Crystal & Symmetry & Case & Method & Remark & Result \\
\hline
zhangpeishanite (BaFCl) & - & $\mathrm{Br_{Cl}}$ center, site fraction 1/8 & HSE06@PBE & - & calculated widest gap near the Fermi level 6.629 eV; calculated gap between filled and empty levels 6.629 eV \\
BiI3-type vanadium tribromide & - & - & HSE06 hybrid DFT & - & largest spin moment on one atom 1.911 μB \\
orthorhombic AuCu & Pmmn, orthorhombic & - & MS2 & - & density of states within about 0.2 eV of the Fermi level 0.271 states/eV per atom; mean Fermi velocity 10.55 10⁵ m/s \\
orthorhombic Ta$_2$VW$_3$ (010) surface & Cmmm, orthorhombic & 4.5 Å slab & PET-MAD-S 1.6 (machine-learned potential) & - & surface energy 3.1 J/m² \\
HgZnSSe & R3m & (11-20) surface, 8.3 Å film & DFT-LDA & - & ionization potential 5.8 eV \\
trigonal SnGe$_2$ & P3m1, trigonal & $\mathrm{Sb_{Sn}}$ center (site 2 of 2), site fraction 1/8 & GGA-PBEsol & - & density of states within about 0.4 eV of the Fermi level 0.151 states/eV per atom \\
rhombohedral RbLaCl$_4$ & R$\bar{3}$m, rhombohedral & - & PET-OMAD-S (machine-learned potential) & without LO-TO splitting & highest zone-center phonon frequency 215 cm⁻¹ \\
rhombohedral MgZn$_4$S$_5$ & R3m, rhombohedral & - & PET-MAD-S 1.6 (machine-learned potential) & - & volume 20 Å³ per atom \\